an unsupported (100) nanosheet comprising 2 cationic layers of antipolar Pbca-ZrO2 (indexed on a 10.1 × 5.3 × 5.1 Å cell, bare) was studied in HSE06 on r²SCAN+rVV10 geometries (remark: this method missed its lab check; the k-mesh can miss a band edge), where its ionisation energy from the bulk band edge (mean of both faces) equals 8.06 eV. a vacuum-separated HfO2 (100) slab containing 6 cation layers and constructed from the monoclinic structure (space group P21/c) (with 1 × (O replaced by NH) on each face per 27 Å² cell) was studied in one-shot HSE06 on r²SCAN+rVV10 orbitals and geometries (remark: not checked against measurements; sensitive to the arrangement of H; the k-mesh can miss a band edge), where its VBM depth below the mean vacuum level of the two faces equals 6.84 eV, its mean electron affinity of the two faces equals 1.59 eV and its calculated VBM–CBM gap (counting any surface states) equals 5.25 eV. Within one-shot HSE06 on r²SCAN+rVV10 orbitals and geometries, a t-Hf0.5Zr0.5O2 (100) slab in vacuum (P42/nmc, 8 cation layers) (indexed on a 3.6 × 3.6 × 5.2 Å cell, Hf and Zr in alternate planes, with 3 × (O replaced by 2 F) on each face per 37 Å² cell) (remark: not checked against measurements; it may have no barrier to the lower form; only metastable; the k-mesh can miss a band edge) is found to have an ionization energy (IE) on the side with the higher vacuum energy of 10.57 eV, an ionization energy of the surface with the lower vacuum level of 9.92 eV, an electron affinity (EA) at the higher-vacuum-level face of 4.67 eV, an E_vac − E_CBM on the side where the vacuum level is lower of 4.02 eV and a calculated VBM–CBM gap (counting any surface states) of 5.90 eV.